Task: estimate the DFT (PBEsol) result for MoW2O9 (Cmmm) (remark: doubtful: the cell and its end members may not have kept one structure).
Answer: ΔH_mix relative to WO3 (P6/mmm) and MoO3 (P6/mmm) 1.030 meV/atom

Q: What does r²SCAN+rVV10 give for Mo2WO9 (Cmmm) (remark: doubtful: the cell and its end members may not have kept one structure)?
A: The ΔH_mix relative to WO3 (P6/mmm) and MoO3 (P6/mmm) is 0.964 meV/atom.